First-principles data

Q: What does RPBE + transition-state theory with r2SCAN vibrations give for Ru vacancy in Ru2Al3 [I4/mmm] (remark: the same calculation in r2SCAN missed its lab check on diffusion in compounds; a lower path may exist; uses lower magnetic states in which it wasn't relaxed)?
A: The log10 of the defect diffusion coefficient along the c axis in cm²/s at 300 °C is -51.9.

Task: estimate the RPBE result for the Σ33 (225)[1-10] STGB in FCC Rh (remark: not checked against measurements; a lower structure may exist; the work of separation may be too high; may not be converged).
Answer: work of separation into two free surfaces 3.42 J m-2

Q: What does PBEsol (partly with r2SCAN force constants) + T-matrix and Boltzmann transport give for the P_Al defect in AlN (aluminum nitride) (off-centre P configuration, q = -2, n_def = 1 × 10^20 cm^-3, phonon–electron scattering omitted, directional avg.) (remark: the same calculation in r2SCAN missed its lab check on dopants that give free carriers; the defect's scattering is probably a little low)?
A: The κL (300 K, defect IFC perturbation only) is 84.7 W/m·K.

Q: What does r²SCAN give for C11b MoSi2 with Si substituted on Mo sites at the (112)[1-10] symmetric tilt grain boundary (Γ = 1/0.82 nm⁻² (antisite atoms)) (remark: not checked against measurements)?
A: The ΔW_sep per antisite atom (Rice-Wang, negative for embrittlement), antisite atom in its lowest-energy site on either fracture surface is -1.91 eV, the change in work of separation normalized by interface area, antisite atom at its most stable site on either fracture surface is -0.37 J m-2 and the free-surface segregation energy of an antisite atom in MoSi2, segregated to its energetically preferred site on either fracture surface (negative if bound) is -4.72 eV.

Task: estimate the ωB97M-V//ωB97X-D3(BJ) result for anion dissociation (RhI2⁻ → RhI⁻ + I, gas phase) (remark: not checked against measurements).
Answer: ΔE of dissociation at 0 K 3.80 eV

Q: What does r²SCAN give for Be-doped wurtzite ZnO with Be on 8.33% of cation sites (single-domain (0001) epitaxial film, +1% biaxial strain, alloy modeled by one Zn44Be4O48 SQS) (remark: not checked against measurements)?
A: The piezoelectric coefficient e33 is 1.36 C m⁻², the piezoelectric coefficient e31 is -0.54 C m⁻², the piezoelectric coefficient e15 is -0.44 C m⁻² and the effective thin-film piezoelectric coefficient e31,f is -1.23 C m⁻².

Task: estimate the rev-vdW-DF2 result for P in place of one Mo atom 2.4 Å below the Si-terminated Mo3Si(110) surface (remark: this method missed its lab check on pure metals).
Answer: substitution energy of P for Mo (P referenced to gas-phase PH3 minus 3/2 H2, Mo to solid Mo) 0.64 eV and ΔE_seg (this site minus the equivalent site at 4.1 Å depth) -0.02 eV

Task: estimate the r2SCAN+rVV10 result for wurtzite AlN with Y on 25% of the cation sites, with the dopants confined to every second basal plane (stress-free, Al36Y12N48 cell, single domain) (remark: not checked against measurements).
Answer: elastic constant C11 279 GPa, elastic constant C12 124 GPa, elastic constant C13 116 GPa, elastic constant C33 277 GPa and elastic constant C44 64 GPa

Task: estimate the GGA-PBEsol result for orthorhombic Ni5Al3 [Cmmm, no. 65] (cell chosen so that a < b) (remark: not checked against measurements).
Answer: SF, summed over both spins 24.6 Å⁻², vF (Fermi-surface average) 4.14 ×10⁵ m/s and g(EF), electronic density of states per atom at the Fermi level 0.500 states/(eV atom)

Q: What does scalar-relativistic PBE0 give for an isolated Ne⁰–Zn⁰ atom pair (lowest state found, impact parameter b = 0, vs. Ecm) (remark: not checked against measurements)?
A: The closest-approach distance at 1 eV is 1.994 Å, the closest-approach distance at 3 eV is 1.647 Å, the closest-approach distance at 10 eV is 1.334 Å, the closest-approach distance at 30 eV is 1.095 Å, the closest-approach distance at 100 eV is 0.852 Å and the closest-approach distance at 300 eV is 0.622 Å.

Task: estimate the r2SCAN+rVV10 result for one NH3 molecule on free-standing monolayer h-BN with a triangular nine-atom hole (six B and three N) whose 9 rim atoms each carry one H (remark: r2SCAN+rVV10 missed its lab check on the few such cases measured; only a gas that has settled in a well meets a barrier).
Answer: transition-state energy ETS for crossing the membrane, relative to the free gas -0.234 eV

Q: What does r2SCAN+rVV10 give for atomic N adsorbed on fluorinated monoclinic HfO2(001), with 7.6 bridging F per nm² (0.95/nm² coverage) (remark: not checked against measurements; one of several forms of this termination; the surface is metastable, as it has a lower form; a bond of the surface opens)?
A: The ΔE_ads (negative means binding) is -1.55 eV and the E(adsorbate/surface) − E(surface) − ½E(N2) is 3.25 eV.